First-principles data

transition-state theory on r2SCAN+rVV10 predicts that the reaction Ru(EtCp)2 → C14H17Ru* + H* (by C-H scission; Ru(EtCp)2 = bis(ethylcyclopentadienyl)ruthenium) at a full inhibitor layer of FC6H4NH2 (bound by FC6H4NH2 → C6H5NF* + ½ H2; 2.5 per nm²) on bare Ru(0001) surface (1.57 nm² cell, gas at 10 Pa) (remark: not checked against measurements; assumes that the H is carried off; with estimated vibrations) has a log10 of the net rate per site in s⁻¹, ignoring competing reactions (150 °C) of -3.8, a log10 of the net rate per site in s⁻¹, ignoring competing reactions (250 °C) of -3.4 and a log10 of the net rate per site in s⁻¹, ignoring competing reactions (350 °C) of -3.1. transition-state theory on rev-vdW-DF2//r2SCAN+rVV10 gives the reaction Si-H* + MoOCl4 → Si-MoOCl3* + HCl on NH2- and H-passivated Si(100)-(2×1) with one of each on every dimer and the NH2 groups lined up on a single side of the row (1.18 nm² cell, gas at 10 Pa) (remark: this method missed its lab check on sticking probabilities; an electron probably moves on adsorption; with estimated vibrations) a log10 of the rate constant of the reaction from the adsorbed state in s⁻¹ (250 °C) of 2.7. r2SCAN+rVV10 predicts that HfCl4 adsorbed on a full inhibitor layer of butanethiol (bound by BuSH + OH* → C4H9S* + H2O; 5.8 per nm²), less one molecule per cell, on OH-terminated hexagonal La2O3(0001) at a coverage of 10.0 OH nm⁻² (1.20 nm² cell) (remark: not checked against measurements; the slab has a lower form; the surface has many forms, and lower ones may exist) has a molecular adsorption energy (negative if bound) of -0.56 eV. rev-vdW-DF2//r2SCAN+rVV10 gives the reaction [C7H8N]* + MoCl5 → Cl* + [C7H8N]MoCl4 at a full inhibitor layer of p-toluidine (bound by toluidine → C7H8N* + ½ H2; 5.6 per nm²) on TiN (100), bare (1.78 nm² cell) (remark: not checked against measurements; from a constrained structure, not a true saddle) a transition-state energy (relative to the separated reactants) of 6.98 eV.